First-principles data

- MoCo3Si4 in R3, +1% biaxial strain in the (0001) plane: r2SCAN meta-GGA strain normal to the (0001) plane -0.816 %
- ZnLiNaTe2 in P3m1, (0001)-plane biaxial strain: +1.5%: HSE06 hybrid DFT strain normal to the (0001) plane -0.952 %
- CaGe2P2 in R-3m, (0001)-plane biaxial strain: +0.8%: r2SCAN meta-GGA strain normal to the (0001) plane -0.524 %
- PtAgKF6 in P312, (0001)-plane biaxial strain: +1%: r2SCAN meta-GGA strain normal to the (0001) plane -2.051 %
- PbSiP2 in P3m1, (0001)-plane biaxial strain: -3%: rev-vdW-DF2 strain normal to the (0001) plane 0.744 %
- Hf3SSeTe4 in P3m1, (0001)-plane biaxial strain: -1.6%: r2SCAN+D3(BJ) strain normal to the (0001) plane 0.868 %
- CoPu2 in P-62m, (0001)-plane biaxial strain: +2.4%: DFT (PBEsol) strain normal to the (0001) plane -4.330 %
- Al4PtRu3 in R-3m, (0001)-plane biaxial strain: -0.75%: r2SCAN meta-GGA strain normal to the (0001) plane 0.539 %